Simulation summary

Crystal & Symmetry & System & Functional & Volume [Å3/atom] \\
\hline
monoclinic ordered Sc$_{0.8}$Al$_{0.1}$In$_{0.1}$N & P2/m & ε$_{biax}$ = +3% in the (001) plane & DFT-LDA & 11 \\
monoclinic ordered Ga$_{0.75}$Al$_{0.25}$N & Pm & ε$_{biax}$ = -0.75% in the (001) plane & GFN1-xTB (tight binding) & 13 \\
IrPtSi2 & P21/m & -1% biaxial strain in the (010) plane & DFT (PBE) & 15 \\
Au6CSi2 & P-62m & at 12 GPa & DFT (PBEsol) & 15 \\